triclinic Pd₄PtAu₅ [P1̄, No. 2] | r2SCAN | minimum Pd–Pd interatomic distance: 2.80 Å | Pd–Au nearest-neighbor distance: 2.81 Å | Pt–Au nearest-neighbor distance: 2.82 Å | minimum Au–Au interatomic distance: 2.83 Å
orthorhombic YCoSn₂ [Immm, No. 71] | r2SCAN | orbital-resolved DOS at EF for Y 4d (eV⁻¹ per Y atom): 0.40 | orbital-resolved DOS at EF for Co 3d (eV⁻¹ per Co atom): 0.77 | orbital-resolved DOS at EF for Sn 5s (eV⁻¹ per Sn atom): 0.025 | orbital-resolved DOS at EF for Sn 5p (eV⁻¹ per Sn atom): 0.17
triclinic MnP₂O₇ [P1̄, No. 2] | r2SCAN+U | 24 component of the elastic stiffness tensor in Voigt notation: 0.7 GPa | 25 component of the elastic stiffness tensor in Voigt notation: 23.3 GPa | 26 component of the elastic stiffness tensor in Voigt notation: -11.9 GPa | 34 component of the elastic stiffness tensor in Voigt notation: 9.3 GPa | 35 component of the elastic stiffness tensor in Voigt notation: -9.3 GPa | 36 component of the elastic stiffness tensor in Voigt notation: -25.6 GPa
cubic CsPdHg₃ [Pm3̄m, No. 221] | r2SCAN | V/N: 31 Å³ per atom